{"formula": "tetragonal (P42/nmc) Hf0.5Zr0.5O2:Tb with Tb at a cation-site fraction of 6.25% and compensating V_O at an O-site fraction of 1.56%", "case": "stress-free, one quasi-random Hf15Zr15Tb2O63 cell", "xc": "r²SCAN+rVV10", "density [g/cm³]": 8.328, "effective polar phonon frequency [cm-1]": 199}
{"formula": "t-phase (P42/nmc) Hf0.5Zr0.5O2 with Mg dopants on 3.12% of cation sites and both compensating (1.56%) and uncompensated (1.56%) vacancies on the O sublattice", "case": "stress-free, one quasi-random Zr16Hf15MgO62 cell", "xc": "r²SCAN+rVV10", "remark": "the atoms moved further after the cell was relaxed, which leaves some stress", "density [g/cm³]": 8.069}
{"formula": "TiSi2", "sg": "Fddd", "case": "random substitution of silicon by aluminum, 2.9 per 100 lattice sites, or 4% of the Si sites", "xc": "PBEsol", "density [g/cm³]": 4.14, "volume change from the perfect crystal with as many sites (uncertain by 0.5 points or more) [%]": 0.9}
{"formula": "Ru", "sg": "P63/mmc", "case": "randomly placed Hf atoms on Ru sites, 3.1 per 100 lattice sites", "xc": "PBEsol", "density [g/cm³]": 12.8, "volume change from the perfect crystal with as many sites (uncertain by 0.5 points or more) [%]": 1.4}
{"formula": "MoSi2", "sg": "I4/mmm", "case": "random substitution of silicon by molybdenum, 5.8 per 100 lattice sites, or 9% of the Si sites, begun with parallel moments", "xc": "PBEsol", "remark": "relaxed without spin", "density [g/cm³]": 6.68, "volume change from the perfect crystal with as many sites (uncertain by 0.5 points or more) [%]": 2.3}
{"formula": "hydrogenated amorphous carbon (a-C:H) with 36% H", "xc": "r²SCAN+rVV10", "remark": "the glass is a bond-switching model", "density [g/cm³]": 1.75}
{"formula": "Yb2(C5H5)4(NH2)2 crystal", "case": "molecular crystal, space group I222", "xc": "rev-vdW-DF2", "density [g/cm³]": 2.240, "shortest lattice constant [Å]": 14.084, "middle lattice constant [Å]": 14.176, "longest lattice constant [Å]": 14.223, "lowest optical phonon wavenumber at Γ [cm-1]": 18}
{"formula": "monoclinic (P21/c) Hf0.5Zr0.5O2 with Mg on 6.25% of the cation sites and Ta on 12.5% of the cation sites", "case": "stress-free, one quasi-random Hf13Zr13Ta4Mg2O64 cell", "xc": "r²SCAN+rVV10", "density [g/cm³]": 8.066, "effective polar phonon frequency [cm-1]": 344}